Pd2In3 in P-3m1, trigonal, Ir atom occupying a Pd lattice site, 1 in 12
functional: r²SCAN
substitution energy: 0.62 eV

Ba2PtAl2 in R-3m, rhombohedral
functional: HSE
calculated Eg: 0.00 eV

TiFeCoSn(110) slab in F-43m, cubic, 4.2 Å film
functional: r²SCAN
remark: doubtful
electronic DOS in a window of about ±0.2 eV centered on the Fermi energy: 0.789 states/eV per atom
spin polarisation in the vicinity of the Fermi level: -30.41 %
maximum local spin moment: 2.719 μB

SnPtO4(010) slab in Cmmm, orthorhombic, 9.9 Å film
functional: optB88-vdW
remark: doubtful: it includes the strain energy of another functional's geometry
surface energy: 1.19 J/m2

chalcopyrite CuGaTe2, Sb atom occupying a Ga lattice site, 1 in 10
functional: LDA
remark: doubtful: it includes the strain energy of another functional's geometry
substitution energy: 1.89 eV

orthorhombic MgSiN2, Na atom occupying a Mg lattice site, 1 in 8
functional: TPSS
remark: doubtful: it includes the strain energy of another functional's geometry
substitution energy: 3.50 eV

MnCoB2(010) slab in Pmc2_1, orthorhombic, 11.9 Å film
functional: PBEsol+DMFT
calculated Eg: 0.00 eV

CsZn2BO3Cl2 in R32, rhombohedral, neutral B self-interstitial, 36-atom cell
functional: r²SCAN+rVV10
net spin magnetization integrated over the cell: 1 μB
maximum local spin moment: 0.104 μB

Nb3VN4(11-20) slab in P3m1, trigonal, 4.7 Å film
functional: HSE12+SOC
remark: doubtful
electron affinity: 3.13 eV

Cu4I3Cl in P-42m, tetragonal, under -1% of biaxial strain in the (001) plane (on the ordered crystal's own axes)
functional: GGA-PBEsol
remark: doubtful
unit-cell parameter c: 5.873 Å

WMoSn in I4/mmm, neutral W vacancy, 30-atom cell
functional: r²SCAN
average outward relaxation of the first-neighbor shell around the defect: -0.036 Å
largest displacement of a host atom: 0.076 Å

V2Ir3Al in P4/mmm, tetragonal, Ge atom occupying an Al lattice site, 1 in 4
functional: BEEF-vdW
electronic DOS in a window of about ±0.4 eV centered on the Fermi energy: 0.804 states/eV per atom

TaNbNi in Fddd, orthorhombic
functional: GGA-PBEsol
mean atomic volume: 15.2 Å³/atom

Pt5GaBi in P4/mmm, tetragonal
functional: LDA (VWN)
electronic DOS in a window of about ±0.4 eV centered on the Fermi energy: 0.438 states/eV per atom

Zr5Pb3Sb in P6_3/mcm, hexagonal, neutral Zr-site vacancy (7-fold site), 36-atom cell
functional: HISS
electronic DOS in a window of about ±0.4 eV centered on the Fermi energy: 0.437 states/eV per atom

Sc4GaC2Sb(11-20) slab in P-6m2, hexagonal, 8.3 Å film
functional: LDA
work function φ: 3.19 eV

ScCoGe(10-10) slab in P-62m, hexagonal, 11.0 Å film
functional: LDA
remark: doubtful: it includes the strain energy of another functional's geometry
surface energy: 2.34 J/m2

chalcopyrite AgGaSe2, Cu atom occupying a Ga lattice site, 1 in 8
functional: TM
remark: doubtful: it includes the strain energy of another functional's geometry
substitution energy: 2.13 eV

ScCoPdZn in F-43m, cubic, Pt atom occupying a Pd lattice site, 1 in 8
functional: r²SCAN
lattice constant a: 6.119 Å
doped-site bond distance d_avg, averaged over the 8 nearest neighbours: 2.657 Å
volume change per atom: 0.078 %

Zn2WCu12 in C2/m, monoclinic
functional: HSE
remark: doubtful: it includes the strain energy of another functional's geometry
excess enthalpy over a mechanical mixture of R-3m WCu4 and R-3m ZnCu4: 97.72 meV per atom

Ni2C in I4/mcm, tetragonal
functional: LDA
electronic DOS in a window of about ±0.4 eV centered on the Fermi energy: 0.544 states/eV per atom

CaVO3, (100) film, about 8 Å thick, with S for the outermost O
functional: r²SCAN
calculated Eg: 0.00 eV

smirnite (Bi2TeO5)
functional: MACE-MPA-0+D3(BJ) (machine-learned potential)
formation energy: -1.45 eV atom⁻¹

CdHg2ZnS4(100) slab in I-42m, tetragonal, 11.5 Å film
functional: HSE
ionization potential (IP): 6.96 eV

TaW5Mo3 in P-1, Nb substituting for Ta, 1 in 4
functional: HSE
electronic DOS in a window of about ±0.4 eV centered on the Fermi energy: 0.341 states/eV per atom

TiRu2Ni2Al3 in Amm2
functional: MACE-MPA-0 (machine-learned potential)
formation energy: -0.68 eV atom⁻¹

Bi3SeS3 in P2_1/m, monoclinic
functional: rev-vdW-DF2
remark: doubtful
electronic DOS in a window of about ±0.4 eV centered on the Fermi energy: 0.242 states/eV per atom

SnPt2STe2Se3 in Cm
functional: MS1
remark: doubtful: it includes the strain energy of another functional's geometry
formation energy: -0.34 eV atom⁻¹

Cs2PdAuO4 in Amm2, orthorhombic, neutral Pd-site vacancy, 32-atom cell
functional: r²SCAN
average outward relaxation of the first-neighbor shell around the defect: 0.238 Å
largest displacement of a host atom: 0.311 Å

Ag2BrCl3 in Pm, monoclinic, sheet, 1 layer
functional: rVV10
cleavage energy: 0.36 J/m2

Ba2Mg6In(100) slab in C2/m, monoclinic, 21.2 Å film
functional: optB88-vdW
remark: doubtful: it includes the strain energy of another functional's geometry
surface energy: 0.53 J/m2

Al2S2Se in C2/m, monoclinic, sheet, 4 layers
functional: rVV10
hole effective mass (harmonic mean over directions): 0.408 mₑ